In experiments on ZnS (F-43m), the bulk modulus is 76.5 GPa (sphalerite). At the Stillinger-Weber (force field) level, zincblende ZnS in F-43m, No. 216 shows an incompressibility of 79 GPa.
According to MACE-MPA-0 (machine-learned potential), Ta4CoAl7 in Imm2, No. 44 has an incompressibility of 158 GPa.
At the GGA-PBEsol level, LuIn3 in Pm-3m, No. 221 shows an incompressibility of 64 GPa.
At the GGA-PBE level, Ag2Se in Cmcm, No. 63 (input structure: Cmcm, No. 63) (remark: doubtful: it relaxed to a cell whose proportions differ from the given one's by over 8%) shows an incompressibility of 23 GPa.